{"compound": "A15 Cr3Pt", "system": "started as P42/mmc", "method": "PET-OMat-S (machine-learned potential)", "ΔE relative to Pm-3n [meV per atom]": 0.000}